First-principles data

- hydrogen-terminated silicon (111) with one Si-H bond per top-layer atom, etch step (*Si)GeF3 + HF(g) → *SiH + GeF4(g) (HF breaking the last Ge-Si back bond), computational cell spanning 1.15 nm² in the surface plane: r²SCAN+rVV10 (remark: its k-points omit Γ, so the gap may be too wide) lowest unoccupied level of the slab (after the step, with any gaseous product gone, relative to vacuum) -3.62 eV
- non-crystalline SiO₂ bearing 4.1 surface OH groups per nm², reaction O-H* + SiH2Me2 → O-SiHMe2* + H2 (first ligand exchange), calculated in a cell of 1.45 square nanometers: HSE06-D3(BJ)//r²SCAN+rVV10 (remark: one patch of a glass that a learned potential made) lowest unoccupied level of the slab (after the step, with any gaseous product gone, relative to vacuum) -1.54 eV